First-principles data

1. gaseous YCl3(PH3), name: trichloro(phosphine)yttrium: CCSD(T)//ωB97X-D3(BJ) (remark: not checked against measurements) vertical ionization energy 11.14 eV, adiabatic ionization energy 9.89 eV, vertical electron affinity 0.29 eV, adiabatic electron affinity 0.94 eV, anion vertical detachment energy 1.37 eV
2. the reaction Ru(PhEt)(chd)* → Ru(cyclo[C(CHCH3)CHCHCHCHCH])(chd)* + H* on Ru(0001) precovered with 5.0 O per nm², 1.59 nm² cell, PhEt: ethylbenzene, chd: 1,3-cyclohexadiene: optB88-vdW//rev-vdW-DF2 (remark: the same calculation in rev-vdW-DF2 missed its lab check on clean surfaces' barriers) activation barrier from the adsorbed reactant 0.47 eV, energy of the transition state less that on the clean surface, both relative to the gas 0.19 eV
3. single Li atom on freestanding 1T-SnS₂ monolayer with one S vacancy in the top S layer, where it lands from above: r2SCAN+rVV10 Bader charge of Li 0.91 e, Hirshfeld moment of Li 0.00 μB, net spin moment 1 μB, shortest Li-S distance 2.34 Å
4. clean (111) facet of Cu, reaction Ru(EtCp)2 → C14H17Ru* + H* (by C-H scission; Ru(EtCp)2 = bis(ethylcyclopentadienyl)ruthenium) at a full inhibitor layer of 1,3-dimethylimidazol-2-ylidene (bound by IMe → C5H7N2* + ½ H2; 3.4 per nm²), 1.48 nm² cell, gas at 10 Pa: transition-state theory on r2SCAN+rVV10 (remark: not checked against measurements; an unconfirmed saddle; assumes that the H is carried off; the inhibitors move aside, over an unknown barrier; with estimated vibrations) log10 of the net rate per site in s⁻¹, ignoring competing reactions (150 °C) -19.4, log10 of the net rate per site in s⁻¹, ignoring competing reactions (250 °C) -15.8, log10 of the net rate per site in s⁻¹, ignoring competing reactions (350 °C) -13.4
5. amorphous In-Ga-Zn-O (In:Ga:Zn = 3:1:2), In atom (bonded to 6 O at 2.11 to 2.33 Å), defect-free, quenched sample 3: LAK on r2SCAN geometries (remark: such values missed their lab check, which had only other elements; a learned potential made the glass) quadrupole coupling C_Q of ¹¹⁵In -168 MHz
6. α-quartz SiO2 in P3221, Al on Si's site, charge 0, spin 1/2, about C1 symmetry, nucleus: O with 2 Si at 1.60 to 1.62 Å, 2.57 Å from the atom with the most spin: HSE06 (remark: HSE06, which gave the structure, may spread the hole too far) net p spin on the atom (in its PAW sphere) 0.064 electrons
7. wurtzite-type ZnO(10-10), clean surface, ligand transfer O* + Hacnac → O-H* + acnac* (acnac = 4-iminopent-2-en-2-olate), which hands acnac to a top Zn atom (originally bonded to 3 O), 1.34 nm² cell: r2SCAN+rVV10 length of the new O-Zn bond in the product 1.95 Å, length of the new H-O bond in the product 1.04 Å
8. surface step TiI₄* + SiH₃* → TiI₃* + SiH₃I* on the Si/Ti-terminated (0001) face of Ti₅Si₃: r2SCAN+rVV10//rev-vdW-DF2 (remark: this method puts whole depositions too far uphill; run without spin, with rev-vdW-DF2's change with spin added; the program warned about an electronic state; an adsorbate has partly split) reaction energy (each species adsorbed separately) -0.71 eV
9. a (001) superlattice of rutile TiO2 and SnO2, 1 and 1 cation planes in turn, stress-free, space group Cmm2, the ideal rutile cell's axes a ≤ b: r2SCAN+rVV10 (remark: not checked against measurements; the cell is polar, so this may be a frozen ferroelectric's response; undoped rutile TiO2 comes out much too soft) ionic polarization from formal charges 11.0 μC/cm²
10. amorphous Ga-Zn oxide (Ga:Zn = 2:1), O atom (neighbours Ga at 1.87 Å (which has 4 O), Ga at 1.91 Å (4 O), Zn at 2.03 Å (4 O), Zn at 2.24 Å (4 O); 2.66 Å from the defect) at an O vacancy holding one H (charge +1; as H on metal; the missing O was bonded to 2 Ga and 2 Zn; nearest metals Ga at 1.8 Å, Zn at 2.1 Å, Ga at 2.4 Å, Zn at 2.6 Å and Ga at 3.4 Å): r2SCAN (remark: not checked against measurements; a learned potential made the glass; without the cell's charged background, about 0.2 eV higher per unit of positive charge; with the core hole its sign may differ) initial-state O 1s binding-energy shift (relative to its element's mean in the defect-free film) 0.90 eV, initial-state O 1s binding-energy shift (relative to the same atom without the defect) 0.74 eV
11. 2H-MoSe₂ (P63/mmc) with a substitutional Ta_Mo density of 3.2×10²⁰ cm⁻³ (2% of the Mo sublattice), bulk layered crystal, periodic array of neutral dopants, at the undoped r2SCAN+rVV10 lattice, no spin-orbit coupling: r2SCAN on r2SCAN+rVV10 geometries (remark: not checked against measurements) Fermi level below the valence band edge (undoped host with as many holes in rigid bands) 0.180 eV, density of states at the Fermi level (undoped host with as many holes in rigid bands) 2.7e+21 per eV per cm³
12. N-for-O substitution in amorphous In-Zn oxide with 1 In to every 2 Zn, at an O site originally bonded to Zn at 2.00 Å, In at 2.08 Å, Zn at 2.09 Å, In at 2.09 Å: HSE06 (remark: a learned potential made the glass; not checked against measurements, and a related check on crystals missed; a single hole may be bound too weakly; one site in one model; may include the glass's own relaxation; includes a lasting rearrangement of the glass) effective correlation energy U -0.55 eV
13. reaction HI* → H* + I* on Al-terminated θ-CuAl2(001) precovered with 13.7 O per nm², 1.46 nm² cell: r2SCAN+rVV10//rev-vdW-DF2 (remark: the same calculation in rev-vdW-DF2 missed its lab check on clean surfaces' barriers; the layer has a lower arrangement that the search missed; the barrier may be far too high, as the path may not begin at the reactant's lowest pose; the saddle has no imaginary mode on a rigid slab; the surface itself rearranges; counts from the reactant's rearranged layer; the top may be too high, as its layer is in a higher form than the reactant's; may include a further rebuilding of the surface; the saddle is mainly another motion than the bond's breaking; it binds differently on the clean surface) energy of the transition state less that on the clean surface, both relative to the gas 1.24 eV
14. the reaction W(OH)F4* → WOF4* + H* on W(110): r2SCAN+rVV10//rev-vdW-DF2 (remark: this method puts whole depositions too far uphill) reaction energy (each species adsorbed separately) -0.88 eV
15. α-PbO₂-structured TiO₂ with 4 Sc_Ti and 4 Ta_Ti substitutions in 8 formula units, lowest arrangement found, stress-free, space group P2/c: r2SCAN+rVV10 (remark: not checked against measurements; the α-PbO2-type cell's phonons weren't tested) shortest lattice constant 4.798 Å, middle lattice constant 5.100 Å, longest lattice constant 5.669 Å, volume per formula unit 34.67 Å³, largest displacement from an ideal site 0.14 Å
16. neutral O atom interacting with a neutral Zr atom in vacuum, lowest electronic state found, head-on collision, by centre-of-mass energy: scalar-relativistic PBE0 (remark: not checked against measurements) distance of closest approach (at 1 eV) 1.281 Å, distance of closest approach (at 3 eV) 1.249 Å, distance of closest approach (at 10 eV) 1.164 Å, distance of closest approach (at 30 eV) 1.026 Å, distance of closest approach (at 100 eV) 0.833 Å, distance of closest approach (at 300 eV) 0.643 Å
17. β-Si3N4(0001) with 6.0 NH2 and 6.0 NH per nm², reaction Hf-N-H* + Ti(NMe2)4 → Hf-N-Ti(NMe2)3* + HNMe2 (next cycle's ligand exchange; following N-H* + HfCl4 → N-HfCl3* + HCl and then N-HfCl3* + NH3 → N-HfCl2(NH2)* + HCl and then N-HfCl2(NH2)* + NH3 → N-HfCl(NH2)2* + HCl and then N-HfCl(NH2)2* + NH3 → N-Hf(NH2)3* + HCl; the grafted Hf is bonded to one N and two NH2 of the surface), 1.50 nm² cell: transition-state theory on HSE06-D3(BJ)//r2SCAN+rVV10 (remark: r2SCAN+rVV10 missed its lab check on barriers) log10 of the rate constant of crossing the barrier in s⁻¹ (from the adsorbed state, 100 °C) 3.4, log10 of the rate constant of crossing the barrier in s⁻¹ (from the adsorbed state, 200 °C) 5.2, log10 of the rate constant of crossing the barrier in s⁻¹ (from the adsorbed state, 300 °C) 6.3, log10 of the rate constant of crossing the barrier in s⁻¹ (from the adsorbed state, 400 °C) 7.1
18. porous organosilicate glass (SiCOH) with a CH3:Si ratio of 2:3 (Si₂₇C₁₈O₄₅H₅₄ model), reaction Si-CH3 + HF → Si-F + CH4 of one molecule with one Si-CH3 bond, at one 1.84 Å bond picked for a low transition state, with the attacked Si bonded to O at 1.62, O at 1.62, O at 1.63 and C at 1.84 Å, and the leaving C to H at 1.09, H at 1.10, H at 1.10 and Si at 1.84 Å at angles of 110°, 111° and 111° to the bond: r2SCAN+rVV10 (remark: not checked against measurements; the glass is a bond-switching model) energy of the molecule beside the bond before it reacts (relative to the free gas and the empty glass) -0.47 eV
19. gas-phase dissociation Ru(CO)3(NMe3) → Ru(CO)2(NMe3) + CO: B2GP-PLYP-D3(BJ)//ωB97X-D3(BJ) (remark: not checked against measurements) bond dissociation energy at 0 K 1.74 eV
20. InF3(01-12), ligand transfer F* + BCl3 → Cl* + BFCl2, which hands Cl to a top In atom (originally bonded to 6 F; already with 1 Cl in place of as many F), 1.17 nm² cell: HSE06-D3(BJ)//r2SCAN+rVV10 (remark: not checked against measurements) adsorption energy before reaction (negative if bound) -1.32 eV, reaction energy (from the separated reactants to the separated products) -0.63 eV, reaction energy (from the separated reactants to the adsorbed products, before desorption) -2.09 eV, desorption energy of the gaseous product 1.46 eV
21. amorphous In-Ga mixed oxide with a molar In-to-Ga ratio of 1:2, In atom (bonded to 5 O at 2.07 to 2.18 Å), defect-free, quenched sample 1: r2SCAN with semicore states (remark: such values missed their lab check, which had only other elements; a learned potential made the glass) quadrupole coupling C_Q of ¹¹⁵In -266 MHz
22. Zr₂Be₁₇ in R-3m, r2SCAN structure: PBEsol + Boltzmann transport with a constant relaxation time (remark: the same calculation in r2SCAN missed its lab check on Hall coefficients for a constant mean free path) ordinary weak-field Hall coefficient at 295 K (negative if electron-like) (field along a) 1.75 ×10⁻¹⁰ m³/C, ordinary weak-field Hall coefficient at 295 K (negative if electron-like) (field along c) 0.797 ×10⁻¹⁰ m³/C, ordinary weak-field Hall coefficient at 295 K (negative if electron-like) (averaged over directions) 1.43 ×10⁻¹⁰ m³/C
23. gas-phase reaction PMe3 + HF → PMe2F + CH4: CCSD(T)//PBE0-D3(BJ) reaction enthalpy at 298 K -60.0 kJ/mol
24. CaIn₂ in P6₃/mmc, r2SCAN structure: PBEsol + Boltzmann transport with a constant mean free path (remark: not checked against measurements) transverse orbital magnetoresistance Δρ/ρ (averaged over three axes, with field times mean free path at 100 T nm) 2.2 %, transverse orbital magnetoresistance Δρ/ρ (averaged over three axes, with field times mean free path at 1000 T nm) 80 %, longitudinal orbital magnetoresistance Δρ/ρ (averaged over three axes, with field times mean free path at 100 T nm) 0.60 %, longitudinal orbital magnetoresistance Δρ/ρ (averaged over three axes, with field times mean free path at 1000 T nm) 9.5 %